{"formula": "Mn2SnS4 (manganese tin sulfide)", "sg": "Cmmm, #65", "xc": "DFT-r2SCAN", "nearest-neighbour Sn–S distance [Å]": 2.55, "nearest-neighbour Mn–S distance [Å]": 2.60}